monoclinic SrGa₂Ge₂O₈ (P2₁/c, no. 14), Sb on the Ge site, 4e site at (0.44, 0.7, 0.06), most favorable growth conditions for the defect by r2SCAN with HSE06 band edges → formation energy with Fermi level in mid gap 0.91 eV
TiSn3O8 (Immm), Cl on O's site, site 8m at 0.24 0 0.19, in the growth that favours it most by r2SCAN with HSE06 band edges (remark: further charges may be stable) → formation energy with Fermi level in mid gap 1.32 eV
monoclinic Ba₂BiSbO₆, H interstitial, at the chemical potential limit most favorable to the defect by r2SCAN with HSE06 band edges → formation energy with Fermi level in mid gap 1.03 eV
monoclinic SrAl₂GeO₆ (C2/c, no. 15), Sb on the Ge site, at the chemical potential limit most favorable to the defect by r2SCAN with HSE06 band edges → formation energy with Fermi level in mid gap 1.38 eV
wurtzite ZnO, Ta on the Zn site, at the chemical potential limit most favorable to the defect by r2SCAN with HSE06 band edges (remark: further charges may be stable) → formation energy with Fermi level in mid gap -1.07 eV
SrBi6O4(PO4)4 (P-1), Sr on Bi's site, site 2i at 0.44 0.79 0.08, in the growth that favours it most by r2SCAN with HSE06 band edges (remark: further charges may be stable) → formation energy with Fermi level in mid gap -0.14 eV
Hf2N2S (Immm), O on N's site, in the growth that favours it most by r2SCAN with HSE06 band edges (remark: further charges may be stable) → formation energy with Fermi level in mid gap -0.28 eV
LaTa3O9 (Pnma), Ta on La's site, in the growth that favours it most by r2SCAN with HSE06 band edges (remark: further charges may be stable) → formation energy with Fermi level in mid gap -0.24 eV
orthorhombic Zn₂GaO₂N (Cmc2₁, no. 36), O-on-N antisite defect, assuming phase equilibrium with the bulk decomposition products by r2SCAN with HSE06 band edges (remark: further charges may be stable) → formation energy with Fermi level in mid gap -1.06 eV
tetragonal LaAgOTe (P4/nmm, no. 129), N on the O site, at the chemical potential limit most favorable to the defect by r2SCAN with HSE06 band edges → formation energy with Fermi level in mid gap 0.90 eV
monoclinic Lu₂WO₆ (P2/c, no. 13), Lu self-interstitial, at the chemical potential limit most favorable to the defect by r2SCAN with HSE06 band edges → formation energy with Fermi level in mid gap 2.10 eV
tetragonal Li₅TlO₄ (P4₂/nmc, no. 137), Cl on the O site, Wyckoff site 8g, x = 0.25, y = 0.64, z = 0.02, growth conditions minimizing the defect's E_form by r2SCAN with HSE06 band edges (remark: further charges may be stable) → formation energy with Fermi level in mid gap 0.49 eV